| crystal | system | theory | remark | Gibbs free energy of association of the separated reactants into the reactant complex at 25 °C [kJ/mol] |
|---|---|---|---|---|
| aqueous cleavage of the Si-C bond of Si(OH)3-CH2SiH3 (a cluster model of SiC or SiCO) by HF with H3O⁺ | 3 more H2O in the explicit shell, preassociated etchant at 1 mol/L, dissociative (bond breaks first) | r²SCAN-D4/SMD//B3LYP-D4 | this method missed its lab check | 16.8 |